DFT results

*NH2 + *O → *NH + *OH on Mo(111) by harmonic transition-state theory on rev-vdW-DF2 (remark: this method missed its lab check on barriers) -> base-10 logarithm of the per-site forward rate constant in s⁻¹ at 200 °C and unit coverages 5.8, base-10 logarithm of the per-site forward rate constant in s⁻¹ at 300 °C and unit coverages 7.0, base-10 logarithm of the per-site forward rate constant in s⁻¹ at 400 °C and unit coverages 7.8, log10 of the reverse reaction rate per site in s⁻¹ at unit coverages and 300 °C 9.6
gas-phase reaction In(NEtMe)3 + H2O → In(NEtMe)2(OH) + HNEtMe by transition-state theory on r2SCAN-D4//PBE0-D3(BJ) (remark: not checked against measurements; the saddle lies below the separated products; the reactants first form a complex; the barrier from the reactants' complex may be much higher) -> log10(k′/s⁻¹), with k′ the pseudo-first-order rate constant at 100 Pa co-reactant and 400 °C 6.4
Al8Mo3 [C2/m, No. 12], molybdenum-on-aluminum antisite defect (Mo_Al), Al(4i), nearest neighbor Al at 2.65 Å, β = 101° by r2SCAN + defect scattering theory (remark: not checked against measurements; only the initial slope, as a whole at.% may add far less) -> direction-averaged residual resistivity per atomic percent in the dilute limit 5950 μΩ cm per at.%, specific residual resistivity along the a axis (dilute limit) 4770 μΩ cm per at.%, b-axis residual resistivity per atomic percent in the dilute limit 9570 μΩ cm per at.%, out-of-plane (c-axis) residual resistivity per at.%, dilute limit 3940 μΩ cm per at.%
isolated neutral Mo–Tc atom pair, lowest-energy spin-unrestricted solution found by scalar-relativistic r2SCAN -> ⟨S²⟩ at 0.3 Å 3.76, ⟨S²⟩ at 0.35 Å 0.76, ⟨S²⟩ at 0.4 Å 1.49, ⟨S²⟩ at 0.45 Å 3.76, ⟨S²⟩ at 0.5 Å 3.76, ⟨S²⟩ at 0.6 Å 3.76
InGaZnO4 quenched into the amorphous state at 270 K ps⁻¹, Zn atom (bonded to 3 O; to 4 O without the defect; 1.65 Å from the defect) at an O vacancy (charge 0; the missing O was bonded to 2 In and 2 Zn; nearest metals Zn at 1.7 Å, In at 1.9 Å, In at 2.1 Å, Zn at 2.6 Å and Zn at 3.2 Å) by r2SCAN meta-GGA (remark: such values missed their lab check; a learned potential made the glass) -> ⁶⁷Zn quadrupolar coupling constant C_Q 5.7 MHz, quadrupole asymmetry parameter η 0.83
amorphous SiO2 with 4.1 OH per nm², reaction [C7H17NO2Si]H* + Hf(NMe2)4 → [C7H17NO2Si]Hf(NMe2)3* + HNMe2 (Hf(NMe2)4 = tetrakis(dimethylamido)hafnium) at a full inhibitor layer of (3-aminopropyl)triethoxysilane (bound by APTES + H* → SiC7H18NO2* + C2H6O; 1.4 per nm²), 1.45 nm² cell by r2SCAN+rVV10 (remark: not checked against measurements; a higher saddle may lie on the way; one patch of a glass that a learned potential made; the slab has a lower form) -> transition-state energy relative to the separated reactants -0.24 eV, activation energy from the adsorbed state 0.51 eV
N at the Σ13 (431)[-111] symmetric tilt grain boundary in fcc Cu, one solute atom per 0.98 nm² by r2SCAN meta-GGA (remark: not checked against measurements) -> E_seg^FS of an interstitial solute from bulk Cu, solute kept at its as-cleaved position (negative = bound) -0.89 eV
F on O's site in amorphous In-Ga oxide (In:Ga = 3:1), at an O site originally bonded to Ga at 1.91 Å, In at 2.20 Å, In at 2.21 Å, In at 2.33 Å, Fermi level at the conduction band minimum, against ½F2 and ½O2 by HISS (remark: a learned potential made the glass; not checked against measurements; one site in one model) -> charged-state formation energy (q = +1) -0.41 eV, charged-state formation energy (q = -1) 0.47 eV
Si, nitrogen–nitrogen defect pair (N_Si–N_i), charge 0, C2 symmetry, local vibrational mode: the highest of 4, shared by the defect's N and N by HSE06 at r2SCAN's lattice -> vibrational wavenumber in the harmonic approximation using a cell with 64 sites and a single k point 806 cm⁻¹
SiFI2(ads) → SiI2(ads) + F(ads) on Ni-terminated δ-Ni2Si(100) (axes b < a < c) by rev-vdW-DF2 -> F-Si bond length in the transition state (breaking bond) 2.10 Å, modulus of the imaginary harmonic frequency of the transition structure on a rigid slab 229 cm⁻¹, net QTAIM charge on the adsorbate in the transition state -0.38 e, ΔZPE‡ (forward) -0.04 eV
GaN, chlorine replacing nitrogen (Cl_N), defect charge of +2 by r2SCAN meta-GGA -> interatomic separation r(Cl-Ga) for the 3 Ga atoms closest to Cl 2.36 Å, k_stretch(Cl–Ga) for the 3 nearest Ga atoms 3.5 eV/Å², 4th shortest Cl–Ga interatomic distance 2.42 Å, k_stretch(Cl–Ga) for the 4th nearest Ga 2.5 eV/Å²
Sr2Pt2Cd [Immm, No. 71], structure optimized with r2SCAN, axes chosen so that c > b > a by r2SCAN+SOC + Boltzmann transport with a constant relaxation time (remark: the same calculation in r2SCAN missed its lab check on Hall coefficients for a constant mean free path; a component's sign depends on the scattering that is assumed) -> ordinary Hall effect (OHE) coefficient in a weak a-axis magnetic field at 295 K (negative for electrons) 0.085 ×10⁻¹⁰ m³/C, initial slope dρ_H/dB of the ordinary Hall resistivity for B ∥ b at 295 K (negative if electron-like) -1.89 ×10⁻¹⁰ m³/C, ordinary part of the weak-field Hall coefficient at 295 K for H//c (RH < 0 if electron-like) -1.08 ×10⁻¹⁰ m³/C, direction-averaged ordinary low-field Hall coefficient RH at 295 K (negative for electrons) -0.964 ×10⁻¹⁰ m³/C
ZrO2(001) thin-film capacitor (polar Pca21 phase, LaO-terminated LaNiO3(001) electrodes, short-circuited), 8 cation planes thick, cubic perovskite LaNiO3 strained to fit the film, abrupt single-domain model, polarization counted from cubic fluorite by PBEsol with a finer k-mesh on r2SCAN+rVV10 geometries (remark: the same calculation in HSE06 missed its lab check; the electrode is strained by up to 5.7%; an electrode reconstructed) -> electron Schottky barrier height with polarization pointing away from the interface 2.46 eV, electron Schottky barrier height with polarization pointing toward the interface 2.18 eV, hole injection barrier at the electrode from which the polarization points away 1.34 eV, Φp (P pointing toward the interface) 1.62 eV
the aqueous equilibrium [Sn(H2O)5]²⁺ + H3SiO4⁻ ⇌ [Sn(H3SiO4)(H2O)4]⁺ + H2O, ligand, in any protonation state: silicate by ωB97M-V/C-PCM//B3LYP-D4 with no outer waters (remark: the same calculation in ωB97M-V/SMD missed its lab check) -> log10 of the stability constant at 25 °C 24.2
a free-standing (100) film of 8 cation layers cut from tetragonal (P42/nmc) ZrO2, indexed on a 3.6 × 3.6 × 5.2 Å cell, with 1 × (O added as a peroxide) on each face per 37 Å² cell by r2SCAN+rVV10 (remark: not checked against measurements; it may have no barrier to the lower form; only metastable) -> surface excess stress parallel to the cell edge of length 5.20 Å (positive values indicate tension) -0.21 N/m, surface stress component perpendicular to the 5.20 Å axis (positive in tension) 4.58 N/m, magnitude of the surface shear stress along the 5.20 Å cell edge 0.07 N/m
amorphous In-Ga-Zn oxide (In:Ga:Zn = 5:1:6), 11 O atoms (those within 4 Å of the defect) at an O vacancy (charge 0; the missing O was bonded to 2 In and 2 Zn; nearest metals In at 1.6 Å, Zn at 1.8 Å, Zn at 2.1 Å, In at 2.3 Å and Ga at 3.7 Å) by r2SCAN meta-GGA (remark: not checked against measurements; a learned potential made the glass) -> average initial-state O 1s core-level binding energy shift relative to the same atoms in the defect-free structure 0.14 eV